Computed values

formula; case; method; density of states N(E) averaged over approximately EF ± 0.2 eV [states/eV per atom]
HfSnSe4; sheet, +2% uniaxial strain along a shortest lattice vector, other dimensions held; DFT-LDA; 0.235